Relaxed structures from a DFT study of Pt on Hf's site in HfZrO4 (Pc); polar orthorhombic phase, Hf and Zr in alternate (001) planes

They can include metastable forms, forms that only their symmetry keeps from distorting, and reference structures, such as a clean host or a free molecule. Many lattices were held, and may come from another functional. Learned potentials proposed many of the starting structures, and made any amorphous part.

A supercell with the defect (23 Hf, 96 O, 1 Pt and 24 Zr atoms, charge -4), relaxed in r2SCAN:
144
Lattice="-5.2731 -10.1022 5.0861 -5.25 5.0511 -10.1482 5.2808 -5.0511 -10.1641" pbc="T T T"
Zr -0.137 -1.115 -17.833
O -1.407 -4.875 -16.473
O -1.371 0.207 -16.468
O -0.71 -2.194 -15.937
Hf 0.194 -3.867 -15.235
Hf -2.418 -1.148 -15.231
Hf -2.479 -6.253 -15.12
Pt -4.375 -8.002 -14.732
O -3.807 -0.167 -13.955
O -1.168 0.215 -13.966
O -3.793 -5.12 -13.913
O -1.164 -4.845 -13.944
O 0.696 -2.869 -13.429
O -4.549 -2.836 -13.39
O -1.927 -2.136 -13.412
O -1.93 -7.15 -13.235
O -4.796 -8.217 -12.761
Zr -2.838 -8.954 -12.688
Zr -5.398 -6.264 -12.666
Zr -0.119 -6.232 -12.665
Zr -2.75 -3.832 -12.659
Zr 2.527 -3.839 -12.658
Zr -0.125 -1.166 -12.707
Zr -2.785 1.216 -12.67
O 3.717 -5.051 -11.547
O -1.361 -9.912 -11.426
O -4.017 -5.259 -11.384
O 1.177 -5.209 -11.387
O -1.407 -4.849 -11.386
O -4.033 -0.199 -11.392
O -1.394 0.198 -11.42
O -4.004 -10.354 -11.338
O 1.851 -2.84 -10.865
O -5.967 -2.211 -10.898
O -0.742 -2.189 -10.889
O -0.669 -7.22 -10.788
O -3.351 -2.858 -10.833
O -3.323 2.143 -10.802
O -3.256 -7.975 -10.698
O -5.952 -7.173 -10.728
Hf -2.423 -11.274 -10.165
Hf -5.052 -8.919 -10.179
Hf 0.156 -3.872 -10.156
Hf -2.449 -1.154 -10.159
Hf 0.199 -8.951 -10.14
Hf -2.43 -6.238 -10.136
Hf 2.822 -6.207 -10.145
Hf -5.087 -3.885 -10.149
Hf -5.084 1.168 -10.109
O -3.815 -10.297 -8.868
O -1.165 -9.942 -8.881
O 1.372 -5.263 -8.897
O -3.832 -5.245 -8.878
O -6.465 -4.877 -8.909
O -1.221 -4.852 -8.872
O 3.923 -4.92 -8.864
O -3.822 -0.227 -8.862
O -6.439 0.138 -8.87
O -1.192 0.174 -8.917
O -1.922 -12.303 -8.434
O 3.356 -7.293 -8.373
O -7.126 -2.238 -8.426
O -1.926 -2.182 -8.366
O -4.584 -7.947 -8.299
O 0.697 -7.929 -8.336
O -7.23 -7.191 -8.303
O -1.934 -7.192 -8.285
O -4.564 -2.901 -8.321
O 0.702 -2.895 -8.347
O -4.598 2.107 -8.287
Zr -8.098 -3.915 -7.67
Zr 2.523 -3.9 -7.674
Zr -0.144 -1.192 -7.653
Zr -2.764 -8.928 -7.624
Zr 2.489 -8.926 -7.586
Zr -5.42 -6.237 -7.618
Zr -0.135 -6.226 -7.617
Zr -2.782 -3.868 -7.614
Zr -5.441 -1.205 -7.575
Zr -2.799 1.205 -7.618
Zr -0.093 -11.395 -7.543
O -9.14 -5.351 -6.427
O -1.413 0.162 -6.372
O -4.039 -10.279 -6.333
O 1.161 -10.171 -6.312
O -1.424 -9.838 -6.315
O -4.02 -5.248 -6.332
O 1.244 -5.218 -6.338
O -6.63 -4.788 -6.346
O -1.395 -4.835 -6.324
O -8.709 -2.501 -6.306
O -4.052 -0.209 -6.303
O -0.925 -12.319 -5.998
O -3.352 -7.893 -5.786
O 1.909 -7.851 -5.786
O -5.993 -7.221 -5.803
O -0.704 -7.194 -5.774
O 1.933 -2.865 -5.772
O -3.364 -2.846 -5.801
O -0.712 -2.195 -5.821
O -3.34 2.17 -5.784
O -6.021 -2.193 -5.701
Hf -2.42 -11.285 -5.099
Hf -5.091 -8.907 -5.089
Hf 0.165 -8.885 -5.062
Hf -7.76 -6.17 -5.093
Hf -2.447 -6.212 -5.085
Hf -5.085 -3.885 -5.081
Hf 0.194 -3.849 -5.068
Hf -2.446 -1.163 -5.064
O -1.178 0.184 -3.857
O -3.857 -10.282 -3.838
O -1.197 -9.916 -3.83
O -3.827 -5.228 -3.813
O -6.473 -4.867 -3.831
O -1.195 -4.864 -3.812
O -3.806 -0.179 -3.781
O -9.049 -5.479 -3.662
O -4.551 -7.924 -3.298
O -7.154 -7.278 -3.289
O -1.929 -7.224 -3.295
O -4.584 -2.887 -3.258
O -1.93 -2.213 -3.32
O -1.973 -12.22 -3.226
O 0.681 -2.876 -3.242
Zr -2.78 -8.933 -2.584
Zr -5.433 -6.232 -2.556
Zr -0.157 -6.214 -2.538
Zr -2.784 -3.852 -2.523
Zr -0.149 -1.123 -2.468
O -4.03 -10.31 -1.309
O -1.396 -9.915 -1.286
O -4.046 -5.264 -1.249
O -1.423 -4.878 -1.243
O -3.345 -7.922 -0.795
O -6.011 -7.27 -0.793
O -3.367 -2.857 -0.738
O -0.717 -2.233 -0.699
Hf -5.108 -8.949 -0.076
Hf -2.464 -11.279 -0.016
Hf -2.463 -6.259 0.004
O -3.873 -10.293 1.187
O -3.782 -5.216 1.27
O -4.564 -7.907 1.596
